| Crystal | Symmetry | System | Functional | Ionization potential [eV] |
|---|---|---|---|---|
| Na3NbS4 | Fdd2 | (100) surface, ending in S over half a plane of S and S, from the bulk band edges | DFT-r2SCAN | 6.56 |
| Cs3As5O9 | P31m | (11-20) surface, ending in 2 Cs over 2 O, from the bulk band edges | DFT-r2SCAN | 4.28 |